Computed values

At the PET-MAD (a learned potential) level, O2 on an O-precovered Ag monolayer on Au(111) (1/4 ML O) shows an activation energy for O2 dissociation of 0.66 eV and an E_ads(O2, dissociative) of -0.162 eV.

At the the mean of r2SCAN and BEEF-vdW level, oxygen on a monolayer of Pt on Ag(111) at +3.4% strain shows an E_ads(O) at 1/4 ML of -1.93 eV, an adsorption energy E_ads of the O added between 1/4 and 1/2 ML of -1.25 eV, a differential O adsorption energy from 1/2 to 1 ML of 0.354 eV and a swap energy of the two topmost layers of the oxygen-covered surface of 0.37 eV per atom.

According to DFT-r2SCAN, the O-doped Σ3(112) Mo grain boundary (2-fold supercell, one O in interstice 2, one substituting for Mo at the compact site) has a ΔE_seg per defect of -1.65 eV, a grain boundary energy (GBE) of -1.49 J/m^2, an excess volume of 0.698 Å and a GB resistance-area product (RA) of 0.8406 fΩ m².

According to MP2 (Psi4), H2FSi-CF2CF3 (C2F4 elimination) has an activation barrier of 2.060 eV and an energy of products relative to reactants of -0.012 eV.

According to PET-MAD (a learned potential), a Σ17(410) grain boundary in Cu with C in hole 2 and C for its roomy atom has a ΔE_seg per defect of -0.975 eV, a grain boundary energy (GBE) of -0.23 J/m^2 and an excess volume of 1.02 Å.

At the DFT-r2SCAN level, B in a void of the film (site 3, with 3 Ti, 4 Ge and 1 Si as neighbours) at a contact of amorphous Ti0.50(Si,Ge)0.50 on Si0.5Ge0.5, sample 16 shows a volume expansion caused by the dopant of 9.91 Å³, an energy change remaining after removal of the dopant of 0.00067 eV and a residual volume change after dopant removal (absolute value) of 0.25 Å³.

At the HSE06 + spin-orbit coupling level, S for Ge in plane 1 (site 7, with 3 Ti, 2 Ge and 1 Si as neighbours) at a contact of amorphous Ti0.50(Si,Ge)0.50 on Si0.5Ge0.5, wide sample 3 shows a segregation energy relative to the bulk of -2.31 eV and a change in n-type Schottky barrier height of -0.0473 eV.

At the OrbMol (a learned potential, on PBE0 structures) level, the insertion reaction BCl + H3Ge–Cl → H3Ge–BCl–Cl shows a precursor complex binding energy of 8.26 kJ mol⁻¹, an activation barrier for insertion of 22.36 kJ mol⁻¹ and an overall reaction energy of -254.06 kJ mol⁻¹.